Within rev-vdW-DF2, the band of the Ge-O stretch of OH bonded to Ge (2 modes per cell) at the reacting site before the step O-H* + HfCl4 → O-HfCl3* + HCl on OH/H-terminated Ge(100)-(2×1) (one of each per dimer, all OH on the same side of the dimer row) (1.3 nm² cell) (remark: not checked against measurements) is found to have an infrared band strength per cell for out-of-plane polarisation of 54 km/mol.
Within HISS, H interstitial near the nitrided SiO2/4H-SiC interface on the polar (0001) and (000-1) faces (3.5 Å into the amorphous SiO2 from interface 1, the Si face, (0001), of 4H-SiC against nitrided SiO2, bonded to 1 C at charge +1, bonded to 1 Si at charge -1) (remark: one site in one model; one charge is only metastable; its depth differs with its charge; the same calculation in HSE06 missed its lab check) is found to have a +1/0 trap level above the valence band edge of 4H-SiC of 4.90 eV.
the gas-phase oxygen transfer Co(CO)2(NO) + N2O → CoO(CO)2(NO) + N2 was studied in r2SCAN-D4//ωB97X-D3(BJ) (remark: the same calculation in ωB97M-V missed its lab check on activation energies; spin-contaminated; a lower saddle may exist; one step's saddle wasn't found in DFT), where its H(TS) − H(separated reactants) at 298 K for triplet step 1 of 2 equals 118.9 kJ/mol.
Within r2SCAN + a Boltzmann size-effect model, A15 Mo3Al ((001) top surface, current in that plane and perpendicular to [100], single crystal with fully diffuse surfaces) (remark: not checked against measurements; its bulk resistivity comes from a calculation that missed its lab check) is found to have a square-wire resistivity at 295 K and 5 nm linewidth of 60.9 μΩ cm, a square-wire resistivity at 295 K and 10 nm linewidth of 40.1 μΩ cm and a square-wire resistivity at 295 K and 20 nm linewidth of 30.0 μΩ cm.